DFT results

compound & symmetry & case & theory & remark & result \\
\hline
gaseous Si(NMe2)3(OiPr) & - & name: tris(dimethylamino)(isopropoxy)silane & B2GP-PLYP-D3(BJ)//ωB97X-D3(BJ) & not checked against measurements & vertical ionization energy 7.89 eV; adiabatic ionization energy 7.13 eV \\
a-SiC:H (42 at.% H, Si40C44H60) & - & reaction Si-CH3 + H2 → Si-H + CH4 of one molecule with one Si-CH3 bond, at a representative 1.88 Å Si–C bond, with the attacked Si coordinated by 4 C, and the leaving C by 3 H and 1 Si at 106°, 108° and 120° to that bond & PBE0-D3(BJ) on r²SCAN+rVV10 geometries & the glass is a bond-switching model & theoretical gap of the cell at Γ (before the molecule comes) 4.47 eV; theoretical gap of the cell at Γ (with the molecule beside it, before it reacts) 4.47 eV; theoretical gap of the cell at Γ (at the transition state) 4.44 eV; theoretical gap of the cell at Γ (in the product) 4.46 eV \\
Si(100) 2×1 with both atoms of every dimer bearing one H & - & etch step (*Si)SiF3 + HF(g) → *SiH + SiF4(g) (HF breaking the last Si-Si back bond; once the site has reacted with 2 HF), cell area 1.18 nm² & RPBE//r²SCAN+rVV10 & not checked against measurements & adsorption energy before reaction (negative if bound) 0.07 eV; reaction energy (from the separated reactants to the separated products) -1.81 eV; reaction energy (from the separated reactants to the adsorbed products, before desorption) -1.59 eV; desorption energy of the gaseous product -0.22 eV \\
the gas-phase dissociative ionization e⁻ + In(CH2Ph)Cl2 → In(CH2Ph)Cl + Cl⁺ + 2 e⁻ & - & - & r²SCAN-D4//ωB97X-D3(BJ) & not checked against measurements & thermochemical threshold energy at 0 K 16.68 eV \\
[MgCl(H2O)5]⁺(aq) = [MgCl(OH)(H2O)4](aq) + H⁺(aq) & - & - & ωB97M-V/SMD//B3LYP-D4 with no outer waters and a literature proton hydration energy & this method missed its lab check; the method's mean absolute error on like measurements is 4.1 log units & pKa at 25 °C 12.2; standard Gibbs energy of reaction at 25 °C 69.7 kJ/mol \\
Mo(110) with one threefold-site O atom per two top-layer Mo atoms (2×1 periodicity) & - & C atom (in C3H9Si; bonded to 3 H and Si; one of 3 alike) of reacted SiMe3Cl (split into C3H9Si (on O) and Cl (on Mo)), 0.89 nm⁻² coverage & r²SCAN ΔSCF on r²SCAN+rVV10 geometries & its lab check passed, but had no case like this; other products may be lower & core-level C 1s binding energy (from the Fermi level, calibrated to one measured line) 284.02 eV \\
single gas-phase pair of neutral Li and Zn atoms & - & lowest-energy state found, zero impact parameter, as a function of c.m. collision energy & scalar-relativistic Hartree-Fock & not checked against measurements & distance of closest approach (at 1000 eV) 0.2658 Å; distance of closest approach (at 3000 eV) 0.1576 Å \\
elementary step SiHF3* + * → SiF3* + H* on tetragonal WSi2(112) with Si termination & - & - & optB88-vdW//rev-vdW-DF2 & the same calculation in rev-vdW-DF2 missed its lab check & activation barrier from the adsorbed reactant 0.64 eV; energy of the transition state relative to the gas-phase reactant 0.35 eV \\
a single Pt adatom on Cu(111) & - & - & RPBE & the same calculation in r2SCAN+rVV10 missed its lab check on metal adatoms & adsorption energy from the free atom (negative if bound) -3.832 eV \\
sublimation Al2(C5H8N3)2(Me)4(s) → Al2(C5H8N3)2(Me)4(g) (C5H8N3 has SMILES C1CN2CC[N-]C2=N1) & - & molecular crystal, P-1, Z = 2 (primitive cell), ordered model of the disordered structure & rev-vdW-DF2 & this method missed its lab check on differences between like compounds; this functional's sublimation energies depend on the pseudopotentials & static sublimation energy (no vibrations) 152.9 kJ/mol; sublimation enthalpy at 298 K (estimated as the static energy minus 2RT) 148.0 kJ/mol; energy to separate the crystal into unrelaxed molecules 161.9 kJ/mol; energy change of a free molecule on relaxing from its shape in the crystal -8.9 kJ/mol \\
BHCl2* dissociation to BHCl* + Cl* at the (0001) surface of ruthenium & - & - & harmonic transition-state theory on optB88-vdW//rev-vdW-DF2 & the same calculation in rev-vdW-DF2 missed its lab check on barriers & log10 of the forward rate constant in s⁻¹ (200 °C) 12.0; log10 of the forward rate constant in s⁻¹ (300 °C) 12.2; log10 of the forward rate constant in s⁻¹ (400 °C) 12.3; log10 of the backward rate constant in s⁻¹ (300 °C, per site at unit coverages) 5.5; log10 of the reaction probability per collision from the gas (300 °C) 0.0 \\
adlayer of tmm on Al/Ru-terminated RuAl(110) & - & 1.01 nm² cell, tmm: trimethylenemethane & r²SCAN+rVV10//rev-vdW-DF2 & not checked against measurements; a forced packing, past saturation; the slab's lower magnetic state isn't used & mean formation energy per adsorbate (4.9 per nm², against CH4(g) and H2(g)) 4.47 eV; mean formation energy per adsorbate (5.9 per nm², against CH4(g) and H2(g)) 5.05 eV \\
gallium monoarsenide (GaAs) & F-43m, #216 & Cu substituting for Ga at the As core of a 90° Shockley partial, Burgers vector 1/6⟨112⟩, line along ⟨110⟩, glide plane (111), core structure: glide set, with the double-period reconstruction, one defect per 16.0 Å of line & HSE06 on r²SCAN geometries & not checked against measurements & most stable charge state (at the core, Fermi level at mid-gap) -2 e; most stable charge state (in the bulk, Fermi level at mid-gap) -2 e; transition level above the bulk valence band (0/-1, in the bulk) 0.12 eV; transition level above the bulk valence band (-1/-2, in the bulk) 0.49 eV \\
magnesium-doped ZrO2, monoclinic P21/c polymorph, 3.12% cation-site substitution, 1.56% of O sites vacant as compensation & - & εxx = εyy = 0% referred to the polar phase's (001) plane, this phase's own lowest-energy orientation, one SQS realization, Zr31MgO63 & r²SCAN+rVV10 & not checked against measurements & energy relative to the polar Pca21 film -28.0 meV per formula unit \\
reaction Mo((CH3)3CN)2(N(CH3)2)N* → Mo((CH3)3CN)2(N(CH3)2)* + N* on Mo/N-terminated β-Mo2N(001) & - & - & optB88-vdW//rev-vdW-DF2 & the same calculation in rev-vdW-DF2 missed its lab check; the program warned about an electronic state & activation barrier from the adsorbed reactant 0.94 eV \\
planar-constrained hexagonal h-AlN with 16.7% of the cations replaced by Zn and 8.33% by V & - & fully relaxed, single Al36Zn8V4N48 SQS & r2SCAN meta-GGA & not checked against measurements; a structure wasn't relaxed in its final electronic state; a structure has almost no gap, so the k-mesh may be too coarse & energy relative to the wurtzite phase 233.7 meV per formula unit \\
amorphous-phase Ga2O3 & - & O atom (neighbours Ga at 1.78 Å (which has 4 O), Ga at 1.78 Å (4 O); 3.63 Å from the defect) at an O vacancy (charge 0; the missing O was bonded to 3 Ga; nearest metals Ga at 1.3 Å, Ga at 1.7 Å, Ga at 2.4 Å, Ga at 3.3 Å and Ga at 3.7 Å) & r2SCAN meta-GGA & such values missed their lab check; a learned potential made the glass & quadrupole coupling C_Q of ¹⁷O -4.64 MHz; field-gradient asymmetry η 0.83 \\
amorphous InGaZnO4 & - & O atom (neighbours Ga at 1.84 Å (which has 4 O), Ga at 1.89 Å (5 O), In at 2.14 Å (6 O)), defect-free, quenched sample 7, 1 eV broadening, energy scale calibrated to ZnO's measured peak & r²SCAN with a full core hole & not checked against measurements; a learned potential made the glass & peak cross-section of the O K-edge absorption (1st of 3 peaks) 1.19 Mb; peak cross-section of the O K-edge absorption (2nd of 3 peaks) 0.80 Mb; peak cross-section of the O K-edge absorption (3rd of 3 peaks) 0.55 Mb \\
a-SiOC (9 at.% C, H-free, Si42C10O64 supercell) & - & reaction Si-O + H2O → Si-OH + H-O of one molecule with one Si-O bond, 3 typical bonds, averaged & r²SCAN+rVV10 & barely checked against measurements; the glass is a bond-switching model; probably about 0.2 eV too low, to judge by coupled cluster on molecules; at some sites the attacked bond doesn't fully break & transition-state energy (relative to the free gas and the empty glass) 1.48 eV \\
gas-phase dissociative electron attachment e⁻ + Zr(MeCp)2Me(OMe) → Zr(MeCp)2Me⁻ + OCH3 & - & - & PBE0-D3(BJ)//ωB97X-D3(BJ) & not checked against measurements; a ground state's spin is unsure & thermochemical threshold energy at 0 K 3.98 eV \\
tetragonal (P42/nmc) phase of HfO2 with cation-site La on 6.25% of cation sites and anion-site F on 3.12% of anion sites & - & fully relaxed, single Hf30La2O62F2 SQS & r2SCAN meta-GGA & the same calculation in r2SCAN+rVV10 missed its lab check; the tetragonal cell has distorted in this method & energy relative to the polar Pca21 phase 51.6 meV per formula unit \\
non-crystalline In–Ga–Zn oxide with [In]:[Ga]:[Zn] = 5:1:6 & - & Zn atom (bonded to 4 O; 3.35 Å from the defect) at an O vacancy (charge +2; the missing O was bonded to 3 In; nearest metals In at 2.3 Å, In at 2.5 Å, In at 3.0 Å, In at 3.2 Å and In at 3.3 Å) & r2SCAN meta-GGA & such values missed their lab check; a learned potential made the glass; includes a lasting rearrangement of the glass & quadrupole coupling C_Q of ⁶⁷Zn 19.9 MHz; field-gradient asymmetry η 0.53 \\
monoclinic ZrO2 & P21/c & interstitial O next to interstitial O, charge +1, spin 1/2, about C1 symmetry, nucleus: Zr with 8 O at 2.10 to 2.28 Å, 2.22 Å from the atom with the most spin & PBEsol on HSE06 geometries & the isotropic part lacks core polarization & axial ⁹¹Zr hyperfine coupling b (A∥ = a + 2b) -0.24 MHz \\
carbon (C) & Fd-3m, #227 & vacancy-type Frank partial dislocation, (111) stacking fault bounded by 1/3⟨111⟩ partials running along ⟨110⟩, minimum-energy core found, arrayed dipoles with a core-to-core spacing of 11 Å & HSE06 on r²SCAN geometries & this method missed its lab check & highest filled level above the bulk valence band (with a bulk gap of 5.29 eV) -0.06 eV; lowest empty level above the bulk valence band (with a bulk gap of 5.29 eV) 4.23 eV \\
gaseous Ru(NMe2)3⁻ & - & singlet, anion of: tris(dimethylamido)ruthenium & ωB97X-D3(BJ) & - & Hirshfeld charge on the Ru atom 0.20 e; Hirshfeld charge on each dimethylamido ligand -0.40 e \\
a free-standing (110) film of 8 cation layers cut from monoclinic (P21/c) Hf0.5Zr0.5O2 & - & Hf and Zr in alternate planes, with 5 H2O taken up on each face per 38 Å² cell & r²SCAN+rVV10 & not checked against measurements; some molecules are loosely bound and turn easily; sensitive to the arrangement of H & change from the bulk in the spacing between cation layers 1 and 2 (counted from the face with the higher vacuum level) 2.0 %; change from the bulk in the spacing between cation layers 2 and 3 (counted from the face with the higher vacuum level) -1.2 %; change from the bulk in the spacing between cation layers 3 and 4 (counted from the face with the higher vacuum level) 1.6 %; change from the bulk in the spacing between cation layers 4 and 5 (counted from the face with the higher vacuum level) -0.7 %; change from the bulk in the spacing between cation layers 5 and 6 (counted from the face with the higher vacuum level) 1.6 %; change from the bulk in the spacing between cation layers 6 and 7 (counted from the face with the higher vacuum level) -1.6 % \\
reaction Ni(tmeda)Cl2* → Ni(CH3N(CH3)CH2CHN(CH3)CH3)Cl2* + H* on Ni-terminated δ-Ni2Si(100) (axes b < a < c) & - & tmeda: tetramethylethylenediamine & r²SCAN+rVV10//rev-vdW-DF2 & this method puts whole depositions too far uphill; may be bound too weakly, as this method favours another spin & reaction energy (each species adsorbed separately) -0.89 eV \\
HCl adsorbate on the (101) surface of α-cristobalite SiO2 with a single silanol coverage of 4.9 per nm² & - & intact molecule, surface coverage 0.61 nm^-2 & r²SCAN+rVV10 & - & deformation energy of the surface 0.20 eV; deformation energy of the adsorbate 0.06 eV; interaction energy of the deformed adsorbate and surface -0.69 eV; nonlocal dispersion term of the adsorption energy -0.08 eV; zero-point energy change on adsorption 0.06 eV; highest harmonic wavenumber of the adsorbate 2118 cm-1 \\
aqueous cleavage of the Si-Si bond of SiH(OSiH3)2-SiH3 (a cluster model of silicon's native oxide) by F⁻ & - & 3 additional explicit water molecules, 1 M etchant, associative mechanism & ωB97M-V/C-PCM//B3LYP-D4 & this method missed its lab check; the change with temperature is unreliable; B3LYP-D4 and ωB97M-V disagree, so the saddle may be misplaced & log10 of the Eyring rate per bond in s⁻¹ (80 °C, 1 mol/L of etchant) 4.6 \\
dissociative electron attachment to gas-phase GaCl2(OH) forming OH⁻ and GaCl2 & - & - & CCSD(T)//ωB97X-D3(BJ) & not checked against measurements & thermochemical threshold energy at 0 K 2.57 eV \\
gas-phase dissociative ionization e⁻ + GaMe2(CF3) → GaMe2 + CF3⁺ + 2 e⁻ & - & - & ωB97M-V//ωB97X-D3(BJ) & not checked against measurements & thermochemical threshold energy at 0 K 12.26 eV \\
brookite TiO2 with 4 Ga for Ti and 2 O vacancies in 8 formula units & - & most stable arrangement identified, cell fully relaxed at 0 GPa & r²SCAN+rVV10 & this method missed its lab check; the rutile cell is probably only metastable; these methods wrongly put other TiO2 phases below rutile; the brookite cell's phonons weren't tested & energy relative to the rutile phase -121.1 meV per formula unit \\